Computed values

Task: estimate the PBEsol result for BaCu₂O₂ in I4₁/amd (+1% strain applied along the [100] axis).
Answer: hole conductivity effective mass (directional harmonic mean) 0.843 m_0, elastic strain energy 0.288 meV per atom and applied uniaxial stress (σ > 0 for tension) 0.731 GPa

Task: estimate the SevenNet-0 (machine-learned potential) result for La₂MnFe₃As₄ in P4̄m2 (remark: not the ground state).
Answer: arithmetic mean of the Voigt and Reuss shear moduli 25.40 GPa, modulus of elasticity (Hill average) 69.31 GPa, elastic tensor component C11 111.8 GPa, elastic tensor component C12 62.29 GPa, elastic tensor component C13 72.83 GPa and elastic tensor component C33 135.8 GPa

As measured, PbZrO3 (Pbam) has a refractive index of 2.18 (at 589 nm, middle principal value).
Task: estimate the evGW0@r2SCAN result for cubic PbZrO₃.
Answer: E_onset (α = 10 μm⁻¹) 3.760 eV, reflectivity at 589 nm 19.32 %, refractive index at 589 nm 2.568, 589 nm extinction coefficient 0.000, refractive index at 193 nm 2.602 and 193 nm extinction coefficient 1.675

Q: What does PBEsol give for Si₅CSn₄ in R3m (under 3 GPa pressure)?
A: The density of states within about 0.2 eV of the Fermi energy is 0.111 states/eV per atom.

Task: estimate the r2SCAN result for Sc₄CGa₂ in I4/mmm.
Answer: theoretical energy band gap 0.00 eV

When PuAs (Fm-3m) is measured, the saturation moment per atom is 0.335 μB.
Q: What does PBEsol give for PuAs in Fm-3m?
A: The net magnetization is 2.48 μ_B/atom.

Q: What does MACE-MPA-0+D3(BJ) (machine-learned potential) give for Sr₄PBiO in I4mm?
A: The arithmetic mean of the Voigt and Reuss shear moduli is 25.36 GPa, the modulus of elasticity (Hill average) is 63.73 GPa, the elastic tensor component C11 is 78.18 GPa, the elastic tensor component C12 is 34.39 GPa, the elastic tensor component C13 is 21.29 GPa and the elastic tensor component C33 is 82.54 GPa.

Task: estimate the GAM result for RuNi₂Ge₄ in R3̄m.
Answer: density of states within about 0.2 eV of the Fermi energy 0.534 states/eV per atom